Calculated properties

We ran MACE-MPA-0+D3(BJ) (machine-learned potential) on Sc₂YAlO₆ (P-6m2, no. 187) and found that its formation enthalpy is -3.4 eV/atom.